First-principles data

When Ag replacing Si (Ag_{Si}) in α-quartz silicon(IV) oxide (P3₂21) (charge -2, spin 1/2, about C2 symmetry, nucleus: O with 1 Si at 1.56 Å and 1 Ag at 1.99 Å, 1.99 Å from the atom with the most spin, mean of 2 alike) is calculated with HSE06 hybrid DFT (remark: the sign means little, as η is near 1), the ¹⁷O NQCC is -3.52 MHz and the asymmetry parameter η is 0.90.
We ran r2SCAN on HSE06 geometries on Cr replacing Hf (Cr_{Hf}) in monoclinic hafnium dioxide (P2₁/c) (charge 0, spin 1, about C1 symmetry, nucleus: O with 1 Cr at 1.80 Å and 2 Hf at 2.14 to 2.18 Å, 1.8 Å from the atom with the most spin) and found that its ¹⁷O NQCC is -2.88 MHz and its Voronoi atomic spin population ρ is -0.034 electrons.